According to DD-RSH-CAM with spin-orbit coupling, NaLaTi2O6 [Pmn21] has a theoretical E_gap of 4.59 eV.

According to HSE06 hybrid DFT, CdTe [Pnnm] has a theoretical E_gap of 1.64 eV. In experiments on CdTe (F-43m), the band gap is 1.5 eV (bulk).